- InGaZnO$_4$ (amorphous, bare surface), N atom (bonded to 2 C and Hf, and to In of the surface) of intact adsorbed Hf(NMe2)4, coverage 0.86 per nm²: PBEsol ΔSCF on r²SCAN+rVV10 geometries (remark: not checked against measurements; one small patch, and a learned potential made the glass; partly dissociated, with a bond stretched by over 18%) N 1s ΔBE (ref.: N bound to 2 C and 1 Hf in gaseous Hf[N(CH3)2]4) 0.87 eV
- bare C54-TiSi2(001), N atom (bonded to 2 C and Hf, and to Ti of the surface; one of 2 alike) of intact adsorbed HfCp(NMe2)3, coverage 0.64 per nm²: r²SCAN ΔSCF on r²SCAN+rVV10 geometries (remark: not checked against measurements; the thin slab distorts; the surface is metastable, as it has a lower form; partly dissociated, with a bond stretched by over 18%) N 1s binding energy shift with respect to N bound to 2 C and one Hf in gaseous CpHf(NMe2)3 after addition of the adsorbate-free surface's work function -0.74 eV, initial-state part of the N 1s shift (relative to N bonded to 2 C and Hf in gaseous HfCp(NMe2)3, after adding the adsorbate-free surface's work function) 1.28 eV, final-state (screening) part of the N 1s shift (relative to N bonded to 2 C and Hf in gaseous HfCp(NMe2)3, after adding the adsorbate-free surface's work function) -2.02 eV
- β-Si3N4 (P63/m), Ge on Si's site next to a vacancy of Si, charge -2, on the N site with 3 Si at 1.73 Å, atom: N with 1 N at 1.49 Å, 1 Si at 1.76 Å and 1 Ge at 1.80 Å, part of the defect: PBEsol ΔSCF on r²SCAN geometries (remark: such values missed their lab check) ΔE$_B$(N 1s) relative to the perfect-crystal N site average 0.19 eV
- hydroxylated (-111) surface of monoclinic HfO$_2$ with 2.3 terminal and 2.3 bridging OH groups per nm², N atom (bonded to C and N, and to Hf of the surface) of intact adsorbed 1,2,4-triazole, coverage 0.76 per nm²: r²SCAN ΔSCF on r²SCAN+rVV10 geometries (remark: not checked against measurements) core-level N 1s binding-energy shift (relative to N bonded to C and N in gaseous triazole) -0.36 eV, initial-state part of the N 1s shift (relative to N bonded to C and N in gaseous triazole) 1.12 eV, final-state (screening) part of the N 1s shift (relative to N bonded to C and N in gaseous triazole) -1.48 eV
- TiN(001)/m-HfO$_2$(010)/TiN(001) stack with 3.7 extra O atoms per nm², N atom (bonded to 1 H at 1.04 Å and 3 Ti at 2.15 to 2.29 Å; bonded to the added H; 2.1 Å into the electrode from the electrode's outer plane) at interstitial H (2.7 Å into the electrode from the electrode's outer plane) in a stack: PBEsol ΔSCF on r²SCAN geometries (remark: atoms' shifts narrowly missed their lab check; one small model of the interface) defect-induced shift in the N 1s binding energy of the same atom 0.58 eV, initial-state contribution to the N 1s core-level shift relative to the same atom without the defect 0.26 eV, core-hole screening contribution to the N 1s shift with respect to the same atom in the absence of the defect 0.32 eV
- bare Ru(0001), N atom (in C6H18N3Sn; bonded to 2 C and Sn, and to Ru of the surface; one of 2 alike) of reacted Sn(NMe2)4 (split into C6H18N3Sn (on Ru) and C2H6N (on Ru)), coverage 0.99 per nm²: PBEsol ΔSCF on r²SCAN+rVV10 geometries (remark: not checked against measurements; other products may be lower) N 1s binding energy shift with respect to N bound to 2 C and one Sn in gas-phase TDMASn after adding the work function of the adsorbate-free surface 0.19 eV
- 2H-AlN, $\mathrm{S_{N}}$-$\mathrm{V_{Al}}$ complex, charge -2, atom: N with 3 Al at 1.78 to 1.80 Å, 2.1 Å from the defect: r²SCAN ΔSCF (remark: such values missed their lab check) N 1s core-level shift relative to the perfect crystal -2.67 eV, initial-state N 1s binding-energy shift with respect to the pristine crystal -2.56 eV, screening contribution to the N 1s binding-energy shift with respect to the pristine crystal -0.11 eV
- Ir(111) (clean surface), N atom (bonded to 2 C and Ti) of intact adsorbed Ti(NMe2)4, coverage 0.98 per nm²: PBEsol ΔSCF on r²SCAN+rVV10 geometries (remark: not checked against measurements; the hole is probably overscreened in this small cell; a charge-transfer final state, so the main line may lie higher) N 1s core-electron binding energy shift (ΔCEBE) referenced to N attached to 2 C and one Ti in gaseous Ti(N(CH3)2)4 after addition of the work function of the surface without adsorbates 0.52 eV
- Si$_3$N$_4$/Al$_{0.25}$Ga$_{0.75}$N (polar faces), N atom (bonded to 3 Ga at 1.88 Å; 5.6 Å from the defect's centre; 0.8 Å into the Al0.25Ga0.75N from the interface at the N face (000-1) of Al0.25Ga0.75N) at an N vacancy (charge -1; 2.3 Å into the amorphous Si3N4 from the interface at the N face (000-1) of Al0.25Ga0.75N) in a stack: PBEsol ΔSCF on HSE06 geometries (remark: atoms' shifts narrowly missed their lab check; one small model of the interface; includes a wider rearrangement of the stack; a bond of the stack has broken) ΔBE(N 1s) vs. the interior average of defect-free Al$_{0.25}$Ga$_{0.75}$N -0.84 eV, N 1s ΔBE (initial-state part, ref. mean BE inside Al$_{0.25}$Ga$_{0.75}$N without the defect) -0.72 eV, core-hole relaxation part of the N 1s chemical shift with respect to the mean line inside the defect-free Al$_{0.25}$Ga$_{0.75}$N -0.12 eV
- amorphous SiO2 with 4.1 OH per nm², N atom (in C12H34N4Zr; bonded to H, 2 C and Zr; donating an H bond to O) of reacted Zr(NEtMe)4 (turned into C12H34N4Zr (with H2 from the slab, on O)), coverage 0.69 per nm²: PBEsol ΔSCF on r²SCAN+rVV10 geometries (remark: not checked against measurements; one small patch, and a learned potential made the glass; the surface is metastable, as it has a lower form; other products may be lower) N 1s core-level shift with respect to N bound to 2 C and Zr in gaseous Zr(NEtMe)4 2.35 eV
- Si(100)-(2×1), with one OH and one H on each dimer, and every OH on the same side of the row, N atom (in C12H33HfN4; bonded to 2 C and Hf; accepting an H bond from O; one of 3 alike) of reacted Hf(NEtMe)4 (turned into C12H33HfN4 (with H from the slab, on O)), coverage 0.42 per nm²: PBEsol ΔSCF on r²SCAN+rVV10 geometries (remark: not checked against measurements; other products may be lower) N 1s core-level shift relative to N bonded to 2 C and one Hf in gas-phase Hf(NEtMe)4 -0.68 eV
- bare TiN(100), N atom (bonded to 2 C and Hf, and to Ti of the surface; N-C 1.46 to 1.47 Å, N-Hf 2.20 Å, N-surface Ti 2.29 Å; one of 2 alike) of intact adsorbed Hf(NMe2)4, coverage 0.86 per nm²: r²SCAN ΔSCF on r²SCAN+rVV10 geometries (remark: not checked against measurements; the hole is probably overscreened in this small cell) work-function-corrected N 1s BE shift (adsorbate-free surface Φ added) relative to N bonded to 2 C and Hf in gas-phase TDMAHf -1.04 eV, final-state (screening) part of the N 1s shift (relative to N bonded to 2 C and Hf in gaseous Hf(NMe2)4, after adding the adsorbate-free surface's work function) -1.84 eV
- alpha-GaN, $\mathrm{Sn_{Ga}}$ defect, charge +1, atom: N with 3 Ga at 1.97 Å and 1 Sn at 2.05 Å, 2.1 Å from the defect: HSE06 ΔSCF on r²SCAN geometries (remark: such values missed their lab check) N 1s core-level shift relative to the perfect crystal 0.78 eV
- W(110) (clean surface), N atom (in C2H6N; bonded to 2 C, and to 2 W of the surface; one of 2 alike) of reacted Sn(NMe2)4 (split into C4H12N2Sn (on W) and 2 × C2H6N (on W)), coverage 0.88 per nm²: PBEsol ΔSCF on r²SCAN+rVV10 geometries (remark: not checked against measurements; other products may be lower) N 1s binding energy shift with respect to N bound to 2 C and one Sn in gas-phase TDMASn after adding the work function of the adsorbate-free surface 0.14 eV
- Mo(110) (clean surface), N atom (bonded to H and 2 Si, and to Mo of the surface) of intact adsorbed SiMe3(NHSiMe3), coverage 0.89 per nm²: RPBE ΔSCF on r²SCAN+rVV10 geometries (remark: not checked against measurements) core-level N 1s binding-energy shift (relative to N bonded to H and 2 Si in gaseous SiMe3(NHSiMe3), after adding the adsorbate-free surface's work function) -0.12 eV
- hydroxylated m-ZrO$_2$(-111) slab with 4.5 bridge-bonded OH per nm² of surface, N atom (in C6H17N2OZr; bonded to 2 C and Zr) of the adsorbed product of the step O-Zr(NEtMe)3* + H2O → O-Zr(NEtMe)2(OH)* + HNEtMe (earlier: Zr(NEtMe)4 binds at O-H and loses NEtMe as HNEtMe), coverage 0.75 per nm²: PBEsol ΔSCF on r²SCAN+rVV10 geometries (remark: not checked against measurements; the product may have lower forms) N 1s core-level shift with respect to N bound to 2 C and Zr in gaseous Zr(NEtMe)4 -0.30 eV